We ran HSE on neutral antisite Cr on the Co sublattice in Cr2Co (space group I4/mmm) (27-atom simulation cell) and found that its density of states within about 0.4 eV of the Fermi energy is 0.504 states/eV per atom.
When ZrRu17 (space group C2/m) (intermediate pair configuration) is calculated with r²SCAN, the d_min(Zr–Zr) is 3.728 Å.
We ran HISS on CsRhSe2 (space group P-3m1) and found that its calculated electronic band gap is 2.25 eV.
When the Ti3Ru2Pt(101) surface (space group P4/mmm) (5.9 Å slab) is calculated with HSE, the work function φ is 3.64 eV.
We ran HSEsol on NiCuAl (space group Cmcm) and found that its density of states within about 0.2 eV of the Fermi energy is 0.205 states/eV per atom.
When the Pt3Ni7(110) surface (space group Pmm2) (6.3 Å slab) is calculated with HSE (remark: doubtful: the cells may be in different spin or electronic states, so their differences needn't come from the stated change), the work function φ is 4.57 eV.
We ran r2SCAN+rVV10 on a substitutional Cu impurity at the Pt site (12-fold site) in Ti5Pt3 (space group P-4m2) (on 1 of 12 sublattice sites) and found that its substitution energy E_sub is 2.22 eV.
We ran DFT-LDA on the BaPd2Au(10-10) surface (space group R-3m) (8.0 Å slab) and found that its work function φ is 3.68 eV.